DFT results

Within r2SCAN+rVV10, tetragonal Rb2EuMgSb2 (space group P-4m2) is found to have a principal EFG component Vzz at the Sb site of -21.4 ×10²¹ V/m², an antimony electric field gradient (EFG) asymmetry parameter of 0.68, a magnitude of the Sb quadrupole coupling constant of 281 MHz and a highest Sb NQR frequency of 78.3 MHz.